DFT results

Crystal & Symmetry & Method & Result \\
\hline
ScTi$_{2}$TaC$_{4}$ & I4/mmm & r2SCAN & interband part of Im ε(ω) at a photon energy of 0.5 eV 31; interband part of Im ε(ω) at a photon energy of 0.75 eV 33; interband part of Im ε(ω) at a photon energy of 1 eV 27; interband part of Im ε(ω) at a photon energy of 1.25 eV 22; interband part of Im ε(ω) at a photon energy of 1.5 eV 18; interband part of Im ε(ω) at a photon energy of 2 eV 16 \\
ScCoNi & Imma & r2SCAN & interband part of Im ε(ω) at a photon energy of 3 eV 14; interband part of Im ε(ω) at a photon energy of 5 eV 8.1 \\
HfZr3Sb4 & R3 & r2SCAN & interband part of Im ε(ω) at a photon energy of 0.5 eV 22; interband part of Im ε(ω) at a photon energy of 0.75 eV 15; interband part of Im ε(ω) at a photon energy of 1 eV 17; interband part of Im ε(ω) at a photon energy of 1.25 eV 19; interband part of Im ε(ω) at a photon energy of 1.5 eV 19; interband part of Im ε(ω) at a photon energy of 2 eV 17 \\
Er$_{2}$CoSi$_{2}$ & C2/m & r2SCAN & interband part of Im ε(ω) at a photon energy of 0.5 eV 39; interband part of Im ε(ω) at a photon energy of 0.75 eV 32; interband part of Im ε(ω) at a photon energy of 1 eV 27; interband part of Im ε(ω) at a photon energy of 1.25 eV 25; interband part of Im ε(ω) at a photon energy of 1.5 eV 20; interband part of Im ε(ω) at a photon energy of 2 eV 15 \\
Mg$_{4}$InSn & P4/mmm & r2SCAN & interband part of Im ε(ω) at a photon energy of 0.5 eV 30; interband part of Im ε(ω) at a photon energy of 0.75 eV 12; interband part of Im ε(ω) at a photon energy of 1 eV 9.9; interband part of Im ε(ω) at a photon energy of 1.25 eV 3.8; interband part of Im ε(ω) at a photon energy of 1.5 eV 2.2; interband part of Im ε(ω) at a photon energy of 2 eV 7.3 \\
Y$_{3}$IrAg$_{2}$ & Cmmm & r2SCAN & interband part of Im ε(ω) at a photon energy of 3 eV 7.8; interband part of Im ε(ω) at a photon energy of 5 eV 9.6 \\
Ba$_{2}$MgPd$_{4}$Sb$_{3}$ & P$\bar{4}$m2 & r2SCAN & interband part of Im ε(ω) at a photon energy of 0.5 eV 53; interband part of Im ε(ω) at a photon energy of 0.75 eV 26; interband part of Im ε(ω) at a photon energy of 1 eV 19; interband part of Im ε(ω) at a photon energy of 1.25 eV 17; interband part of Im ε(ω) at a photon energy of 1.5 eV 18; interband part of Im ε(ω) at a photon energy of 2 eV 8.6 \\
Co5Ni3 & Cmmm & r2SCAN & interband part of Im ε(ω) at a photon energy of 3 eV 16; interband part of Im ε(ω) at a photon energy of 5 eV 4.0 \\
La$_{2}$Ni$_{4}$RhSi$_{3}$ & P$\bar{4}$m2 & r2SCAN & interband part of Im ε(ω) at a photon energy of 0.5 eV 75; interband part of Im ε(ω) at a photon energy of 0.75 eV 35; interband part of Im ε(ω) at a photon energy of 1 eV 26; interband part of Im ε(ω) at a photon energy of 1.25 eV 21; interband part of Im ε(ω) at a photon energy of 1.5 eV 22; interband part of Im ε(ω) at a photon energy of 2 eV 15 \\
YOs2Si2 & I4/mmm & r2SCAN & interband part of Im ε(ω) at a photon energy of 3 eV 10; interband part of Im ε(ω) at a photon energy of 5 eV 11 \\
La$_{3}$NiIn$_{11}$ & P4/mmm & r2SCAN & interband part of Im ε(ω) at a photon energy of 3 eV 9.3; interband part of Im ε(ω) at a photon energy of 5 eV 7.9 \\
Sr$_{3}$Zn$_{4}$Sn$_{4}$ & Immm & r2SCAN & interband part of Im ε(ω) at a photon energy of 0.5 eV 45; interband part of Im ε(ω) at a photon energy of 0.75 eV 30; interband part of Im ε(ω) at a photon energy of 1 eV 23; interband part of Im ε(ω) at a photon energy of 1.25 eV 14; interband part of Im ε(ω) at a photon energy of 1.5 eV 16; interband part of Im ε(ω) at a photon energy of 2 eV 16 \\